We ran r²SCAN on HSE06 geometries on Al on Si's site next to interstitial Na in α-quartz SiO2 (P3221) (charge +1, spin 1/2, about C1 symmetry, nucleus: Na with 6 O at 2.18 to 2.55 Å, part of the defect, 3.45 Å from the atom with the most spin) (remark: HSE06, which gave the structure, may spread the hole too far) and found that its ²³Na nuclear quadrupole coupling constant is -5.31 MHz and its N↑ − N↓ in the atom's Voronoi cell is 0.000 electrons.